Relaxed structures from a DFT study of C on S's site beside C on S's site across the layer in free-standing monolayer 2H-MoS2

They can include metastable forms and reference structures, such as a clean host or a free molecule. Learned potentials proposed many of the starting structures, and made any amorphous part.

A slab (C2Mo36S70, charge +2), relaxed in r2SCAN+rVV10:
108
Lattice="19.0338 0 0 -9.5169 16.4837 0 0 0 19" pbc="T T F"
S 6.351 1.829 7.948
S 9.519 1.827 7.938
S 12.686 1.83 7.948
S -1.58 4.606 7.924
S 1.58 4.604 7.927
S 4.757 4.579 7.95
S 7.931 4.575 7.944
S 11.104 4.575 7.944
S 14.278 4.58 7.949
S -3.174 7.343 7.949
S 0 7.335 7.947
S 3.175 7.343 7.949
S 6.349 7.326 7.943
S 9.518 7.32 7.94
S 12.686 7.326 7.942
S -4.759 10.074 7.94
S -1.586 10.082 7.939
S 1.587 10.083 7.94
S 4.761 10.075 7.94
S 7.931 10.068 7.942
S 11.104 10.068 7.942
S -6.34 12.811 7.943
S -3.165 12.817 7.941
S 0.001 12.82 7.94
S 3.167 12.818 7.942
S 6.342 12.812 7.944
S 9.518 12.815 7.947
S -7.913 15.566 7.937
S -4.741 15.553 7.942
S -1.581 15.565 7.942
S 1.584 15.566 7.942
S 4.742 15.553 7.942
S 7.916 15.569 7.939
S 3.153 1.821 7.956
S 15.882 1.822 7.957
C -0.002 1.81 8.655
Mo 6.352 0 9.5
Mo 9.518 -0.001 9.5
Mo 12.685 0.001 9.5
Mo 4.744 2.727 9.5
Mo 7.941 2.742 9.5
Mo 11.096 2.743 9.501
Mo 14.291 2.729 9.501
Mo -1.565 2.81 9.5
Mo 1.568 2.807 9.5
Mo -3.174 5.504 9.5
Mo -0.001 5.491 9.5
Mo 3.174 5.504 9.5
Mo 6.343 5.496 9.5
Mo 9.517 5.492 9.5
Mo 12.691 5.496 9.5
Mo -4.762 8.247 9.5
Mo 4.763 8.248 9.5
Mo 7.937 8.237 9.5
Mo 11.099 8.237 9.5
Mo -1.587 8.257 9.5
Mo 1.588 8.258 9.5
Mo -6.343 10.984 9.5
Mo -3.173 10.989 9.5
Mo 0.001 10.993 9.5
Mo 3.175 10.989 9.5
Mo 6.344 10.985 9.5
Mo 9.518 10.984 9.5
Mo -7.922 13.735 9.499
Mo -4.755 13.726 9.499
Mo -1.58 13.734 9.5
Mo 1.582 13.735 9.5
Mo 4.758 13.726 9.5
Mo 7.924 13.736 9.5
Mo -6.325 16.461 9.499
Mo 6.324 16.462 9.5
Mo 9.521 16.471 9.5
C -0.001 1.81 10.345
S 3.153 1.821 11.043
S 15.883 1.822 11.044
S 6.351 1.829 11.051
S 9.518 1.827 11.063
S 12.686 1.83 11.053
S -1.58 4.606 11.076
S 1.58 4.604 11.073
S 4.756 4.579 11.05
S 7.931 4.575 11.057
S 11.104 4.576 11.057
S 14.278 4.58 11.052
S -3.174 7.343 11.052
S 0 7.335 11.053
S 3.175 7.343 11.051
S 6.349 7.326 11.058
S 9.518 7.32 11.061
S 12.686 7.326 11.058
S -4.759 10.074 11.06
S -1.586 10.082 11.06
S 1.587 10.083 11.06
S 4.761 10.075 11.06
S 7.931 10.069 11.058
S 11.104 10.068 11.058
S -6.34 12.811 11.056
S -3.165 12.818 11.058
S 0.001 12.82 11.061
S 3.167 12.818 11.059
S 6.342 12.812 11.057
S 9.518 12.815 11.052
S -7.913 15.566 11.062
S -4.741 15.553 11.057
S -1.581 15.565 11.058
S 1.584 15.566 11.059
S 4.742 15.553 11.059
S 7.917 15.569 11.061

A slab (C2Mo36S70, charge +2, net moment 2 μB), relaxed in r2SCAN+rVV10:
108
Lattice="19.0338 0 0 -9.5169 16.4837 0 0 0 19" pbc="T T F"
S 3.174 1.818 7.943
S 6.349 1.829 7.945
S 9.514 1.831 7.946
S 12.679 1.825 7.946
S 15.853 1.81 7.936
S 1.578 4.595 7.936
S 4.753 4.576 7.949
S 7.93 4.578 7.947
S 11.107 4.578 7.947
S 14.286 4.569 7.95
S -3.169 7.331 7.947
S 0.003 7.343 7.943
S 3.174 7.333 7.945
S 6.346 7.323 7.947
S 9.519 7.324 7.948
S 12.693 7.323 7.948
S -4.759 10.073 7.946
S -1.587 10.077 7.946
S 1.586 10.076 7.945
S 4.758 10.069 7.946
S 7.933 10.073 7.948
S 11.104 10.074 7.948
S -6.342 12.82 7.947
S -3.171 12.818 7.946
S -0.002 12.819 7.946
S 3.167 12.816 7.945
S 6.335 12.812 7.946
S 9.514 12.828 7.95
S -4.743 15.56 7.944
S -1.585 15.566 7.946
S 1.58 15.564 7.945
S 4.747 15.559 7.946
S 7.907 15.564 7.93
S -1.567 4.579 7.952
S -7.925 15.583 7.953
C 0.016 1.832 8.649
Mo 6.349 0 9.501
Mo 9.516 -0.001 9.501
Mo 4.76 2.737 9.501
Mo 7.931 2.749 9.501
Mo 11.098 2.746 9.5
Mo 14.27 2.731 9.5
Mo 17.426 2.725 9.5
Mo 1.586 2.761 9.501
Mo -3.155 5.499 9.5
Mo 0.011 5.516 9.501
Mo 3.169 5.504 9.501
Mo 6.342 5.492 9.501
Mo 9.52 5.493 9.5
Mo 12.697 5.491 9.5
Mo -4.756 8.241 9.5
Mo -1.587 8.248 9.501
Mo 1.588 8.248 9.501
Mo 4.761 8.24 9.501
Mo 7.933 8.241 9.501
Mo 11.103 8.24 9.5
Mo -6.343 10.989 9.501
Mo -3.176 10.987 9.501
Mo 0 10.988 9.501
Mo 3.173 10.988 9.501
Mo 6.342 10.984 9.5
Mo 9.518 10.992 9.5
Mo -7.922 13.747 9.501
Mo -4.756 13.731 9.501
Mo -1.586 13.737 9.501
Mo 1.581 13.734 9.5
Mo 4.752 13.727 9.5
Mo 7.918 13.733 9.5
Mo -6.321 16.476 9.501
Mo 3.163 16.48 9.5
Mo 6.337 16.473 9.5
Mo 9.475 16.474 9.5
C 0.016 1.832 10.351
S -1.567 4.579 11.049
S 14.286 4.569 11.05
S -7.926 15.583 11.049
S 3.174 1.818 11.06
S 6.349 1.829 11.057
S 9.514 1.831 11.055
S 12.68 1.825 11.053
S 15.853 1.81 11.064
S 1.578 4.595 11.066
S 4.753 4.576 11.054
S 7.93 4.578 11.055
S 11.107 4.578 11.053
S -3.169 7.33 11.054
S 0.003 7.343 11.058
S 3.174 7.333 11.057
S 6.346 7.323 11.055
S 9.519 7.324 11.053
S 12.693 7.323 11.053
S -4.759 10.072 11.055
S -1.587 10.076 11.056
S 1.587 10.076 11.056
S 4.759 10.07 11.055
S 7.933 10.073 11.053
S 11.104 10.074 11.053
S -6.342 12.82 11.055
S -3.171 12.818 11.056
S -0.002 12.819 11.055
S 3.167 12.817 11.055
S 6.335 12.813 11.054
S 9.514 12.828 11.051
S -4.743 15.56 11.059
S -1.584 15.567 11.056
S 1.581 15.565 11.055
S 4.747 15.559 11.054
S 7.906 15.564 11.07

A slab (C2Mo36S70), relaxed in r2SCAN+rVV10:
108
Lattice="19.0338 0 0 -9.5169 16.4837 0 0 0 19" pbc="T T F"
S 3.175 1.817 7.944
S 6.352 1.825 7.945
S 9.517 1.83 7.944
S 12.682 1.825 7.943
S 15.86 1.817 7.942
S -1.574 4.587 7.943
S 1.575 4.587 7.944
S 7.929 4.578 7.945
S 11.105 4.578 7.944
S -3.171 7.335 7.944
S 0.001 7.342 7.945
S 3.172 7.335 7.945
S 6.344 7.324 7.945
S 9.517 7.325 7.945
S 12.69 7.324 7.944
S -4.757 10.073 7.944
S -1.585 10.079 7.942
S 1.586 10.079 7.943
S 4.758 10.073 7.944
S 7.932 10.074 7.944
S 11.103 10.074 7.944
S -6.335 12.816 7.944
S -3.166 12.817 7.943
S 0 12.82 7.943
S 3.167 12.817 7.942
S 6.336 12.816 7.943
S -7.916 15.573 7.943
S -4.743 15.559 7.945
S -1.581 15.564 7.942
S 1.581 15.564 7.942
S 4.744 15.559 7.943
S 7.918 15.573 7.942
S 4.751 4.574 7.952
S 14.283 4.574 7.95
S 9.517 12.829 7.951
C 0 1.831 8.642
Mo 0.001 -0.001 9.5
Mo -1.587 2.747 9.5
Mo 1.587 2.747 9.501
Mo 4.764 2.731 9.501
Mo 7.933 2.745 9.5
Mo 11.102 2.745 9.499
Mo 14.27 2.731 9.499
Mo -3.161 5.506 9.5
Mo 0 5.512 9.501
Mo 3.162 5.506 9.501
Mo 6.342 5.492 9.501
Mo 9.517 5.493 9.5
Mo 12.692 5.492 9.499
Mo -4.758 8.243 9.5
Mo 4.759 8.243 9.501
Mo 7.93 8.242 9.5
Mo 11.104 8.242 9.5
Mo -1.587 8.252 9.5
Mo 1.588 8.252 9.501
Mo -6.342 10.987 9.5
Mo -3.17 10.989 9.5
Mo 0 10.991 9.5
Mo 3.171 10.989 9.5
Mo 6.343 10.988 9.5
Mo 9.517 10.992 9.5
Mo -7.914 13.739 9.5
Mo -4.75 13.729 9.5
Mo -1.583 13.734 9.5
Mo 1.584 13.734 9.5
Mo 4.751 13.729 9.499
Mo 7.915 13.739 9.499
Mo -6.329 16.474 9.501
Mo -3.162 16.479 9.501
Mo 0 16.481 9.5
Mo 3.163 16.479 9.499
Mo 6.33 16.474 9.499
C 0 1.831 10.359
S 14.283 4.573 11.048
S 9.517 12.829 11.049
S 3.175 1.816 11.058
S 6.353 1.825 11.057
S 9.518 1.83 11.056
S 12.682 1.825 11.055
S 15.859 1.817 11.056
S -1.575 4.587 11.057
S 1.575 4.587 11.058
S 4.751 4.574 11.05
S 7.93 4.578 11.056
S 11.105 4.578 11.055
S -3.171 7.335 11.056
S 0 7.342 11.057
S 3.172 7.335 11.057
S 6.344 7.324 11.056
S 9.518 7.325 11.055
S 12.69 7.324 11.055
S -4.758 10.073 11.056
S -1.586 10.079 11.058
S 1.586 10.079 11.058
S 4.758 10.073 11.056
S 7.932 10.074 11.055
S 11.103 10.074 11.055
S -6.336 12.816 11.056
S -3.166 12.817 11.058
S 0.001 12.82 11.057
S 3.168 12.817 11.058
S 6.336 12.817 11.056
S -7.917 15.572 11.057
S -4.743 15.558 11.057
S -1.58 15.564 11.058
S 1.582 15.564 11.058
S 4.744 15.559 11.055
S 7.917 15.572 11.056

A slab (C2Mo36S70, net moment 2 μB), relaxed in r2SCAN+rVV10:
108
Lattice="19.0338 0 0 -9.5169 16.4837 0 0 0 19" pbc="T T F"
S 3.159 1.824 7.949
S 6.346 1.828 7.946
S 9.517 1.829 7.944
S 12.69 1.829 7.943
S 15.879 1.827 7.946
S -1.577 4.594 7.924
S 1.577 4.592 7.929
S 7.929 4.575 7.946
S 11.104 4.576 7.945
S 14.282 4.578 7.948
S -3.172 7.336 7.944
S 0 7.333 7.948
S 3.173 7.336 7.946
S 6.343 7.323 7.946
S 9.517 7.322 7.946
S 12.69 7.324 7.945
S -4.758 10.075 7.945
S -1.585 10.079 7.944
S 1.586 10.079 7.944
S 4.759 10.074 7.945
S 7.931 10.069 7.945
S 11.104 10.069 7.945
S -6.342 12.816 7.944
S -3.17 12.82 7.945
S 0.001 12.822 7.945
S 3.172 12.82 7.944
S 6.345 12.816 7.942
S 9.519 12.816 7.948
S -7.926 15.566 7.93
S -4.755 15.561 7.948
S -1.585 15.567 7.945
S 1.587 15.567 7.944
S 4.757 15.563 7.945
S 7.933 15.569 7.931
S 4.75 4.576 7.951
C -0.001 1.817 8.668
Mo 6.347 -0.001 9.502
Mo 9.518 -0.001 9.501
Mo 12.689 0 9.499
Mo 4.757 2.734 9.502
Mo 7.932 2.744 9.502
Mo 11.104 2.744 9.5
Mo 14.279 2.737 9.499
Mo -1.584 2.795 9.5
Mo 1.589 2.79 9.502
Mo -3.169 5.507 9.5
Mo -0.002 5.496 9.501
Mo 3.167 5.507 9.502
Mo 6.341 5.491 9.502
Mo 9.517 5.491 9.501
Mo 12.692 5.492 9.5
Mo -4.759 8.244 9.501
Mo 4.759 8.245 9.502
Mo 7.93 8.238 9.502
Mo 11.103 8.238 9.501
Mo -1.588 8.25 9.501
Mo 1.588 8.25 9.501
Mo -6.343 10.987 9.501
Mo -3.171 10.991 9.501
Mo 0.001 10.993 9.501
Mo 3.173 10.991 9.501
Mo 6.345 10.988 9.501
Mo 9.517 10.984 9.501
Mo -7.925 13.729 9.501
Mo -4.757 13.73 9.502
Mo -1.585 13.736 9.501
Mo 1.587 13.737 9.5
Mo 4.761 13.732 9.5
Mo 7.928 13.731 9.501
Mo -6.345 16.468 9.502
Mo 6.345 16.471 9.499
Mo 9.524 16.464 9.501
C -0.002 1.817 10.333
S 3.158 1.823 11.055
S 6.347 1.828 11.059
S 9.519 1.829 11.057
S 12.69 1.829 11.056
S 15.878 1.827 11.053
S -1.578 4.594 11.076
S 1.576 4.593 11.075
S 4.75 4.576 11.054
S 7.929 4.575 11.057
S 11.105 4.576 11.056
S 14.282 4.577 11.051
S -3.173 7.336 11.057
S 0 7.333 11.054
S 3.172 7.336 11.058
S 6.344 7.323 11.057
S 9.517 7.322 11.057
S 12.69 7.323 11.056
S -4.758 10.074 11.058
S -1.585 10.079 11.058
S 1.587 10.079 11.058
S 4.759 10.075 11.058
S 7.93 10.069 11.057
S 11.104 10.069 11.057
S -6.342 12.815 11.06
S -3.17 12.82 11.059
S 0.002 12.823 11.057
S 3.173 12.821 11.057
S 6.344 12.817 11.059
S 9.518 12.816 11.054
S -7.927 15.566 11.073
S -4.755 15.561 11.057
S -1.584 15.567 11.058
S 1.588 15.568 11.056
S 4.757 15.563 11.054
S 7.931 15.57 11.069

A slab (C2Mo36S70, charge +1, net moment 1 μB), relaxed in r2SCAN+rVV10:
108
Lattice="19.0338 0 0 -9.5169 16.4837 0 0 0 19" pbc="T T F"
S 6.353 1.827 7.946
S 9.518 1.83 7.942
S 12.684 1.829 7.946
S -1.577 4.602 7.932
S 1.575 4.599 7.937
S 7.93 4.577 7.944
S 11.103 4.578 7.944
S 14.281 4.578 7.949
S -3.174 7.341 7.946
S 0 7.343 7.945
S 3.174 7.34 7.946
S 6.346 7.324 7.944
S 9.517 7.323 7.944
S 12.688 7.324 7.944
S -4.759 10.074 7.943
S -1.586 10.082 7.941
S 1.587 10.082 7.941
S 4.76 10.074 7.942
S 7.932 10.07 7.944
S 11.103 10.069 7.944
S -6.337 12.812 7.945
S -3.166 12.817 7.942
S 0.001 12.822 7.942
S 3.168 12.818 7.942
S 6.34 12.813 7.945
S 9.518 12.82 7.949
S -7.913 15.565 7.938
S -4.741 15.555 7.944
S -1.58 15.565 7.942
S 1.583 15.566 7.942
S 4.743 15.556 7.943
S 7.92 15.57 7.943
S 3.166 1.817 7.953
S 15.871 1.82 7.953
S 4.751 4.576 7.95
C -0.004 1.818 8.651
Mo 9.518 -0.001 9.5
Mo 12.682 -0.001 9.5
Mo 4.757 2.729 9.501
Mo 7.935 2.745 9.501
Mo 11.1 2.746 9.5
Mo 14.279 2.732 9.5
Mo -1.573 2.786 9.5
Mo 1.579 2.778 9.5
Mo -3.169 5.509 9.5
Mo -0.003 5.508 9.5
Mo 3.165 5.509 9.5
Mo 6.341 5.492 9.501
Mo 9.517 5.493 9.501
Mo 12.692 5.493 9.5
Mo -4.761 8.246 9.5
Mo 4.762 8.246 9.5
Mo 7.932 8.239 9.501
Mo 11.102 8.239 9.501
Mo -1.588 8.255 9.5
Mo 1.589 8.255 9.5
Mo -6.343 10.984 9.501
Mo -3.172 10.99 9.5
Mo 0.001 10.993 9.5
Mo 3.173 10.99 9.5
Mo 6.345 10.985 9.5
Mo 9.517 10.987 9.501
Mo -7.919 13.732 9.501
Mo -4.751 13.727 9.501
Mo -1.582 13.735 9.5
Mo 1.585 13.736 9.5
Mo 4.755 13.728 9.5
Mo 7.922 13.736 9.501
Mo -9.506 16.477 9.501
Mo -6.328 16.463 9.5
Mo -3.163 16.481 9.5
Mo 6.326 16.466 9.5
C -0.004 1.818 10.35
S 3.166 1.817 11.048
S 15.871 1.82 11.047
S 6.353 1.827 11.055
S 9.518 1.83 11.059
S 12.684 1.829 11.055
S -1.577 4.603 11.068
S 1.575 4.599 11.063
S 4.751 4.576 11.051
S 7.93 4.577 11.057
S 11.104 4.577 11.057
S 14.281 4.578 11.051
S -3.174 7.341 11.055
S 0 7.343 11.055
S 3.174 7.341 11.054
S 6.345 7.324 11.057
S 9.517 7.323 11.058
S 12.688 7.324 11.057
S -4.758 10.073 11.058
S -1.585 10.082 11.059
S 1.587 10.082 11.059
S 4.76 10.074 11.058
S 7.931 10.07 11.058
S 11.103 10.069 11.058
S -6.336 12.812 11.057
S -3.166 12.817 11.059
S 0.001 12.821 11.058
S 3.168 12.818 11.058
S 6.34 12.813 11.056
S 9.518 12.82 11.053
S -7.913 15.565 11.063
S -4.741 15.555 11.057
S -1.58 15.565 11.059
S 1.583 15.566 11.058
S 4.742 15.556 11.057
S 7.919 15.57 11.058

A slab (C2Mo36S70, charge +1, net moment 3 μB), relaxed in r2SCAN+rVV10:
108
Lattice="19.0338 0 0 -9.5169 16.4837 0 0 0 19" pbc="T T F"
S 3.175 1.821 7.938
S 6.353 1.83 7.947
S 9.516 1.83 7.942
S 12.679 1.83 7.944
S 15.859 1.82 7.934
S -1.578 4.586 7.935
S 1.578 4.586 7.938
S 4.758 4.578 7.949
S 7.931 4.578 7.945
S 11.101 4.579 7.944
S 14.275 4.578 7.946
S -3.176 7.333 7.945
S 0 7.337 7.947
S 3.175 7.333 7.947
S 6.345 7.325 7.945
S 9.516 7.325 7.943
S 12.687 7.326 7.944
S -4.758 10.073 7.942
S -1.586 10.077 7.944
S 1.586 10.076 7.944
S 4.757 10.072 7.942
S 7.93 10.07 7.944
S 11.103 10.07 7.944
S -6.339 12.812 7.945
S -3.169 12.818 7.944
S -0.001 12.819 7.943
S 3.168 12.817 7.942
S 6.339 12.812 7.944
S 9.517 12.819 7.946
S -7.92 15.57 7.936
S -4.749 15.562 7.947
S -1.583 15.565 7.944
S 1.581 15.565 7.942
S 4.748 15.561 7.944
S 7.92 15.57 7.935
C 0 1.831 8.678
Mo 6.351 0 9.502
Mo 9.517 -0.001 9.501
Mo 12.682 0 9.499
Mo 4.764 2.74 9.503
Mo 7.935 2.746 9.502
Mo 11.098 2.746 9.5
Mo 14.269 2.74 9.499
Mo 1.612 2.762 9.502
Mo 17.42 2.762 9.499
Mo -3.17 5.502 9.5
Mo 0 5.507 9.501
Mo 3.169 5.502 9.502
Mo 6.344 5.493 9.503
Mo 9.517 5.495 9.501
Mo 12.689 5.493 9.5
Mo -4.761 8.245 9.5
Mo -1.591 8.246 9.501
Mo 1.59 8.246 9.502
Mo 4.761 8.245 9.502
Mo 7.932 8.24 9.501
Mo 11.101 8.24 9.501
Mo -6.343 10.984 9.5
Mo -3.173 10.988 9.501
Mo 0 10.991 9.501
Mo 3.172 10.988 9.501
Mo 6.342 10.984 9.5
Mo 9.517 10.989 9.5
Mo -7.923 13.733 9.5
Mo -4.756 13.729 9.501
Mo -1.584 13.734 9.501
Mo 1.584 13.734 9.5
Mo 4.755 13.729 9.499
Mo 7.922 13.734 9.499
Mo -6.334 16.476 9.501
Mo 6.333 16.476 9.498
Mo 9.516 16.452 9.5
C -0.002 1.831 10.322
S 3.174 1.82 11.066
S 6.353 1.829 11.057
S 9.517 1.829 11.059
S 12.681 1.829 11.055
S 15.858 1.819 11.063
S -1.579 4.585 11.064
S 1.577 4.586 11.066
S 4.758 4.578 11.056
S 7.932 4.578 11.058
S 11.102 4.578 11.057
S 14.275 4.577 11.053
S -3.176 7.333 11.056
S -0.001 7.337 11.056
S 3.175 7.334 11.057
S 6.346 7.326 11.058
S 9.517 7.325 11.059
S 12.688 7.326 11.057
S -4.758 10.073 11.059
S -1.587 10.076 11.059
S 1.586 10.077 11.059
S 4.757 10.074 11.059
S 7.93 10.071 11.057
S 11.103 10.071 11.057
S -6.34 12.812 11.056
S -3.169 12.818 11.059
S 0 12.82 11.059
S 3.169 12.818 11.058
S 6.339 12.813 11.055
S 9.516 12.82 11.053
S -7.921 15.569 11.064
S -4.749 15.561 11.056
S -1.583 15.565 11.059
S 1.583 15.565 11.058
S 4.748 15.561 11.053
S 7.919 15.57 11.063

A slab (C2Mo36S70, charge +1, net moment 1 μB), relaxed in HSE06:
108
Lattice="18.902 0 0 -9.451 16.3696 0 0 0 19" pbc="T T F"
S -1.565 4.576 7.94
S 1.564 4.575 7.942
S -1.575 10.012 7.949
S 1.576 10.012 7.95
S -3.145 12.728 7.949
S 3.145 12.728 7.949
S -7.856 15.456 7.946
S -1.57 15.458 7.95
S 1.571 15.458 7.95
S 7.858 15.458 7.948
S 3.146 1.803 7.962
S 6.307 1.816 7.953
S 9.451 1.819 7.95
S 12.596 1.816 7.953
S 15.758 1.803 7.962
S 4.717 4.546 7.956
S 7.875 4.546 7.952
S 11.027 4.546 7.952
S 14.185 4.546 7.955
S -3.152 7.29 7.953
S 0 7.296 7.953
S 3.152 7.29 7.953
S 6.301 7.272 7.952
S 9.451 7.272 7.951
S 12.6 7.272 7.952
S -4.726 10.003 7.95
S 4.727 10.004 7.95
S 7.877 9.999 7.951
S 11.025 9.999 7.951
S -6.294 12.723 7.952
S 0 12.733 7.95
S 6.295 12.723 7.952
S 9.451 12.731 7.955
S -4.707 15.446 7.95
S 4.707 15.447 7.95
C -0.001 1.801 8.65
Mo 9.451 0 9.5
Mo 4.724 2.713 9.5
Mo 7.879 2.727 9.5
Mo 11.024 2.728 9.5
Mo 14.18 2.714 9.5
Mo -1.561 2.769 9.501
Mo 1.563 2.766 9.5
Mo -3.146 5.473 9.5
Mo -0.001 5.474 9.5
Mo 3.145 5.473 9.501
Mo 6.297 5.453 9.5
Mo 9.451 5.455 9.5
Mo 12.605 5.453 9.5
Mo -4.729 8.188 9.5
Mo -1.578 8.198 9.5
Mo 1.578 8.198 9.5
Mo 4.729 8.188 9.5
Mo 7.877 8.181 9.5
Mo 11.025 8.181 9.5
Mo -3.15 10.914 9.5
Mo 0 10.918 9.5
Mo 3.151 10.914 9.5
Mo 6.3 10.908 9.5
Mo 9.451 10.911 9.5
Mo 12.602 10.908 9.5
Mo -7.865 13.637 9.5
Mo -4.718 13.632 9.5
Mo -1.572 13.641 9.5
Mo 1.573 13.641 9.5
Mo 4.72 13.633 9.5
Mo 7.866 13.638 9.5
Mo -6.281 16.347 9.5
Mo 6.28 16.348 9.5
Mo -9.447 16.365 9.501
Mo -3.142 16.367 9.5
Mo 3.143 16.367 9.5
C -0.002 1.801 10.351
S 3.146 1.802 11.038
S 6.307 1.815 11.047
S 9.452 1.819 11.05
S 12.596 1.816 11.047
S 15.757 1.803 11.038
S 4.717 4.545 11.045
S 7.875 4.546 11.049
S 11.027 4.546 11.048
S 14.185 4.546 11.044
S -3.152 7.29 11.047
S 0 7.296 11.048
S 3.152 7.29 11.048
S 6.302 7.272 11.049
S 9.451 7.272 11.049
S 12.6 7.272 11.048
S -4.726 10.004 11.049
S 4.727 10.004 11.05
S 7.877 9.999 11.048
S 11.025 9.999 11.048
S -6.293 12.722 11.048
S 0 12.734 11.05
S 6.295 12.723 11.048
S 9.451 12.731 11.044
S -4.707 15.446 11.049
S 4.707 15.447 11.049
S -1.57 15.458 11.05
S 1.571 15.458 11.05
S -1.565 4.576 11.06
S 1.564 4.575 11.059
S -1.575 10.012 11.051
S 1.576 10.012 11.051
S -3.145 12.728 11.05
S 3.146 12.729 11.05
S -7.855 15.456 11.053
S 7.858 15.457 11.052

A slab (C2Mo36S70, charge +1, net moment 3 μB), relaxed in HSE06:
108
Lattice="18.902 0 0 -9.451 16.3696 0 0 0 19" pbc="T T F"
S 3.158 1.805 7.945
S 15.744 1.805 7.943
S -1.567 4.561 7.943
S 1.568 4.56 7.945
S -7.86 15.46 7.944
S 7.86 15.46 7.944
S 6.31 1.818 7.953
S 9.451 1.819 7.95
S 12.592 1.818 7.951
S 4.725 4.547 7.954
S 7.877 4.548 7.952
S 11.025 4.548 7.952
S 14.177 4.547 7.953
S -3.155 7.284 7.952
S 0 7.291 7.953
S 3.155 7.283 7.953
S 6.302 7.275 7.952
S 9.451 7.275 7.951
S 12.6 7.276 7.952
S -4.725 10.004 7.95
S -1.576 10.008 7.951
S 1.576 10.008 7.951
S 4.725 10.003 7.95
S 7.876 10.002 7.952
S 11.026 10.002 7.952
S -6.295 12.724 7.952
S -3.147 12.729 7.951
S 0 12.732 7.951
S 3.147 12.729 7.95
S 6.296 12.723 7.952
S 9.451 12.732 7.953
S -4.711 15.452 7.953
S -1.571 15.458 7.951
S 1.571 15.458 7.95
S 4.711 15.452 7.952
C 0 1.819 8.686
Mo 6.308 0 9.501
Mo 9.451 0 9.5
Mo 12.594 0 9.5
Mo 1.604 2.745 9.501
Mo 4.733 2.723 9.501
Mo 7.881 2.729 9.501
Mo 11.022 2.729 9.5
Mo 14.169 2.723 9.499
Mo 17.298 2.745 9.499
Mo -3.15 5.465 9.5
Mo 0 5.476 9.5
Mo 3.15 5.465 9.501
Mo 6.3 5.456 9.501
Mo 9.451 5.458 9.501
Mo 12.603 5.456 9.5
Mo -4.728 8.188 9.5
Mo -1.579 8.191 9.5
Mo 1.579 8.191 9.501
Mo 4.729 8.188 9.501
Mo 7.878 8.184 9.501
Mo 11.025 8.184 9.5
Mo -6.299 10.908 9.5
Mo -3.151 10.913 9.501
Mo 0 10.915 9.5
Mo 3.151 10.913 9.5
Mo 6.299 10.908 9.5
Mo 9.451 10.914 9.5
Mo -7.868 13.637 9.5
Mo -4.722 13.635 9.501
Mo -1.573 13.64 9.501
Mo 1.573 13.64 9.5
Mo 4.722 13.635 9.5
Mo 7.868 13.637 9.5
Mo 9.451 16.336 9.5
Mo -6.283 16.36 9.5
Mo 6.283 16.359 9.499
C 0 1.819 10.314
S 6.31 1.818 11.049
S 12.592 1.818 11.048
S 4.725 4.547 11.048
S 7.877 4.548 11.049
S 11.025 4.548 11.049
S 14.177 4.546 11.047
S -3.155 7.283 11.048
S 0 7.291 11.048
S 3.155 7.284 11.049
S 6.303 7.276 11.049
S 12.6 7.275 11.049
S -1.576 10.008 11.05
S 1.576 10.008 11.05
S 7.876 10.002 11.049
S 11.026 10.002 11.049
S -6.296 12.724 11.049
S 3.147 12.729 11.05
S 6.296 12.724 11.048
S 9.451 12.732 11.047
S -4.712 15.452 11.048
S 1.571 15.458 11.05
S 4.712 15.452 11.047
S 3.158 1.805 11.057
S 9.451 1.818 11.051
S 15.744 1.805 11.055
S -1.567 4.56 11.056
S 1.567 4.561 11.057
S 9.451 7.275 11.05
S -4.725 10.003 11.051
S 4.725 10.004 11.051
S -3.147 12.729 11.05
S 0 12.732 11.05
S -7.86 15.46 11.056
S -1.571 15.458 11.05
S 7.86 15.46 11.056
